First-principles data

formula; case; method; remark; ω_max of H (harmonic) [1/cm]; Bader charge on H [e]
H interstitial in amorphous In-Ga-Zn-O (In:Ga:Zn = 5:1:6); charge -1, with H bonded to Zn at 1.67 Å, In at 1.87 Å, Zn at 2.23 Å, and 2.57 Å from the nearest O; DFT (r2SCAN); "a learned potential made the glass; this method's wavenumbers just missed their lab check"; 1634; -0.45
a-In-Zn-O (In:Zn = 1:3) containing an H_i defect; defect charge -1, H bridging two Zn at 1.61 and 1.65 Å, H to nearest O 2.27 Å; DFT (r2SCAN); "a learned potential made the glass; this method's wavenumbers just missed their lab check"; 1757; -0.42
H interstitial in amorphous In-Ga-Sn-O (In:Ga:Sn = 4:1:1); defect of charge -1, H–Ga/In/In bond distances 1.76/1.87/2.28 Å, distance from H to the closest O atom 2.34 Å; DFT (r2SCAN); "a learned potential made the glass; this method's wavenumbers just missed their lab check"; 1717; -0.49
interstitial H in amorphous InGaZnO4; charge -1, with H bonded to In at 1.89 Å, In at 1.90 Å, and 2.68 Å from the nearest O; DFT (r2SCAN); "a learned potential made the glass; this method's wavenumbers just missed their lab check"; 1590; -0.47
an O vacancy holding one H in amorphous In-Ga oxide (In:Ga = 1:1); charge -1, with H bonded to In at 1.80 Å, and 2.64 Å from the nearest O; DFT (r2SCAN); "a learned potential made the glass; this method's wavenumbers just missed their lab check"; 1508; -0.44
interstitial H in amorphous In-Sn-Zn oxide (In:Sn:Zn = 3:1:2); charge -1, with H bonded to In at 1.78 Å, In at 2.30 Å, and 2.53 Å from the nearest O; DFT (r2SCAN); "a learned potential made the glass; this method's wavenumbers just missed their lab check"; 1596; -0.42
single hydrogen atom at an oxygen vacancy site in amorphous In-Ga-Zn oxide, cation ratio In:Ga:Zn = 10:1:1; charge +1, H coordinated by Ga at 1.64 Å and In at 2.30 Å, nearest-neighbour O of H at 2.83 Å; DFT (r2SCAN); "a learned potential made the glass; this method's wavenumbers just missed their lab check"; 1560; -0.48
single hydrogen atom at an oxygen vacancy site in amorphous In-Ga-Zn oxide, cation ratio In:Ga:Zn = 1:1:2; charge -1, H coordinated by Zn at 1.61 Å and Ga at 1.72 Å, nearest-neighbour O of H at 2.29 Å; DFT (r2SCAN); "a learned potential made the glass; this method's wavenumbers just missed their lab check"; 1798; -0.49
H interstitial in amorphous In-Ga-Zn-O (In:Ga:Zn = 1:1:4); charge -1, H coordinated by Zn at 1.68 Å and In at 1.83 Å, nearest-neighbour O of H at 2.25 Å; DFT (r2SCAN); "a learned potential made the glass; this method's wavenumbers just missed their lab check"; 1488; -0.38
a-Ga-Zn-O (Ga:Zn = 1:1) containing an H_i defect; charge -1, H coordinated by Zn at 1.66 Å and Ga at 1.76 Å, nearest-neighbour O of H at 2.41 Å; DFT (r2SCAN); "a learned potential made the glass; this method's wavenumbers just missed their lab check"; 1500; -0.47
single hydrogen atom at an oxygen vacancy site in amorphous In-Ga-Zn oxide, cation ratio In:Ga:Zn = 3:1:1; charge -1, H coordinated by Zn at 1.70 Å and In at 1.85 Å, nearest-neighbour O of H at 2.36 Å; DFT (r2SCAN); "a learned potential made the glass; this method's wavenumbers just missed their lab check"; 1715; -0.42
interstitial H in amorphous In-Ga-Zn oxide (In:Ga:Zn = 5:1:3); charge -1, with H bonded to In at 1.83 Å, Zn at 1.94 Å, and 2.65 Å from the nearest O; DFT (r2SCAN); "a learned potential made the glass; this method's wavenumbers just missed their lab check"; 1443; -0.43